{"formula": "TiGeO4", "sg": "Cmmm", "xc": "r2SCAN meta-GGA", "calculated smallest direct gap [eV]": 1.70}
{"formula": "defect chalcopyrite zinc gallium sulfide", "xc": "HSE06 hybrid DFT", "calculated smallest direct gap [eV]": 3.60, "calculated band gap including spin-orbit coupling [eV]": 3.57}
{"formula": "Ca2Fe2N3", "sg": "C2/m", "xc": "r2SCAN meta-GGA", "calculated smallest direct gap [eV]": 0.91}
{"formula": "TiSe3", "sg": "P21/m", "xc": "r²SCAN+D4", "calculated smallest direct gap [eV]": 0.24}